First-principles data

formula & case & method & mean Bader charge of Mn [e] & mean Bader charge of Hf [e] & mean Bader charge of Zr [e] & mean Bader charge of O [e] \\
\hline
Mn:Hf0.5Zr0.5O2 in the antipolar Pbca phase, 3.12 cation% Mn, with compensating V_O on 1.56% of O sites & fully relaxed Zr16Hf15MnO63 supercell, one special quasi-random structure & r2SCAN+rVV10 & 1.51 & 2.73 & 2.69 & -1.36 \\